CuCrO2 (Cmcm)
functional: HSE06
magnetic moment per atom: 0.0 Bohr magnetons per atom

tetragonal V₃Hf₃C₅N (P4/mmm, tetragonal)
functional: r2SCAN
remark: doubtful
magnetic moment per atom: 0.2 Bohr magnetons per atom